Calculated properties

[r2SCAN+rVV10] Cs2Pb3S4 in C2/c: barycentre of the filled part of the S 3p band referenced to the valence band edge E_v = -1.78 eV
[r²SCAN] orthorhombic MgZr3As4 in Cmmm: volume = 20.4 Å³ per atom